First-principles data

Formula; Symmetry; Method; Result
tetragonal Ga4RhSrGe2; P4/mmm, #123; DFT-r2SCAN; "interband ε2 (3 eV) 17; interband ε2 (5 eV) 8.5"
LiAg; I41/amd; DFT-r2SCAN; "interband ε2 (0.5 eV) 46; interband ε2 (0.75 eV) 49; interband ε2 (1 eV) 27; interband ε2 (1.25 eV) 16; interband ε2 (1.5 eV) 9.2; interband ε2 (2 eV) 6.5"
orthorhombic Zn3Cu2; Imma, #74; DFT-r2SCAN; "interband ε2 (0.5 eV) 97; interband ε2 (0.75 eV) 51; interband ε2 (1 eV) 36; interband ε2 (1.25 eV) 29; interband ε2 (1.5 eV) 28; interband ε2 (2 eV) 11"
tetragonal Cu3Pd4Ta; I4/mmm, #139; DFT-r2SCAN; "interband ε2 (3 eV) 18; interband ε2 (5 eV) 6.8"
rhombohedral Zn7Cu2Ca3; R-3m, #166; DFT-r2SCAN; "interband ε2 (3 eV) 4.4; interband ε2 (5 eV) 5.1"
cubic IrMnV2; F-43m, #216; DFT-r2SCAN; "interband ε2 (0.5 eV) 25; interband ε2 (0.75 eV) 54; interband ε2 (1 eV) 42; interband ε2 (1.25 eV) 31; interband ε2 (1.5 eV) 32; interband ε2 (2 eV) 42"
monoclinic Nb5ZrC5; C2/m, #12; DFT-r2SCAN; "interband ε2 (0.5 eV) 57; interband ε2 (0.75 eV) 40; interband ε2 (1 eV) 31; interband ε2 (1.25 eV) 27; interband ε2 (1.5 eV) 22; interband ε2 (2 eV) 22"
NbNi12Sn3; P4/mmm; DFT-r2SCAN; "interband ε2 (0.5 eV) 45; interband ε2 (0.75 eV) 68; interband ε2 (1 eV) 74; interband ε2 (1.25 eV) 59; interband ε2 (1.5 eV) 46; interband ε2 (2 eV) 22"